DFT results

## In₄Sn₅ in I4/mmm, no. 139, Pb_Sn defect (next to 8 In and 4 Sn), 1-in-15 replacement
HSE06 results
remark: doubtful: it includes the strain energy of another functional's geometry
energy of substitution: -0.12 eV

## Ga₂PSb in P3m1, no. 156, Sn_Sb defect (site 2 of 2), 1-in-8 replacement
r2SCAN+SOC results
remark: doubtful
energy of substitution: 0.66 eV

## 2H-NbSe2 in P63/mmc, W substituting for Nb, 1 in 8
MACE-MPA-0 (machine-learned potential) results
remark: doubtful: it includes the strain energy of another functional's geometry
energy of substitution: 0.83 eV

## C15 TaV2 in Fd-3m, In substituting for Ta, 1 in 8
BEEF-vdW results
energy of substitution: 1.10 eV

## SnGe₃ in R3̄m, no. 166, Al_Sn defect, 1-in-8 replacement
r2SCAN results
energy of substitution: -0.08 eV

## Ti₃Cu₂O in P4₁32, no. 213, Ni_Cu defect, 1-in-8 replacement
TM results
remark: doubtful: it includes the strain energy of another functional's geometry
energy of substitution: -0.36 eV

## AuAg₃In in R3m, no. 160, Zn_In defect, 1-in-7 replacement
r2SCAN results
remark: doubtful
energy of substitution: -0.24 eV

## wolframite-type ScNbO₄ in P2/c, no. 13, La_Sc defect, 1-in-4 replacement
PET-OMat-S (machine-learned potential) results
energy of substitution: 0.27 eV

## Pb₅SnSSe₅ in P1, no. 1, Sb_Pb defect (site 4 of 5), 1-in-15 replacement
LDA results
remark: doubtful: it includes the strain energy of another functional's geometry
energy of substitution: 0.88 eV

## gittinsite (CaZrSi₂O₇), Sb_Si defect, 1-in-6 replacement
HSE06 results
energy of substitution: 6.90 eV

## La₂Te₅ in P2₁/m, no. 11, P_Te defect (site 5 of 5), 1-in-20 replacement
vdW-DF-cx results
remark: doubtful: it includes the strain energy of another functional's geometry
energy of substitution: 1.16 eV

## PdCuAl₂ in P4/mmm, no. 123, Co_Cu defect, 1-in-8 replacement
PET-OMat-S (machine-learned potential) results
energy of substitution: -0.69 eV

## Sr₂Ti₂Sb₂OF₂ in I4/mmm, no. 139, Sn_Sb defect, 1-in-8 replacement
PBEsol results
energy of substitution: 0.78 eV

## palmierite-type Ba3Nb2O8 in R-3m, Cs substituting for Ba (4-fold site), 1 in 6
r2SCAN results
energy of substitution: 5.78 eV

## CaMgY₂ in P4mm, no. 99, W_Ca defect, 1-in-8 replacement
r2SCAN results
energy of substitution: 2.96 eV

## Ta₃Ru₄Al in P4/mmm, no. 123, Ge_Al defect, 1-in-4 replacement
AM05 results
remark: doubtful: it includes the strain energy of another functional's geometry
energy of substitution: 1.01 eV

## TiNb₅ in C2/m, no. 12, W_Ti defect, 1-in-4 replacement
r2SCAN results
energy of substitution: -0.19 eV

## D019 Ti₃Sn in P6₃/mmc, no. 194, Ta_Sn defect, 1-in-6 replacement
HSE06 results
energy of substitution: 1.56 eV

## PdPtCo2Ge2 in P4mm, Al substituting for Ge (next to 4 Co, 1 Pd and 4 Pt), 1 in 8
r2SCAN results
energy of substitution: -1.03 eV

## 4Hb-TaS₂ in P6₃/mmc, no. 194, Rh_Ta defect (site 1 of 2), 1-in-12 replacement
rVV10 results
energy of substitution: 1.72 eV

## half-Heusler ZrNiBi, Fe_Ni defect, 1-in-8 replacement
HSE06 results
energy of substitution: 1.08 eV

## TaCo₂Al in Fm3̄m, no. 225, Hg_Al defect, 1-in-8 replacement
r2SCAN results
energy of substitution: 2.63 eV

## CdInSbTe in R3m, no. 160, Si_Sb defect, 1-in-7 replacement
MACE-MPA-0 (machine-learned potential) results
energy of substitution: 1.05 eV

## Ga₆As₅Sb in Pmm2, no. 25, Si_As defect (site 2 of 3), 1-in-20 replacement
r2SCAN results
remark: doubtful
energy of substitution: 1.30 eV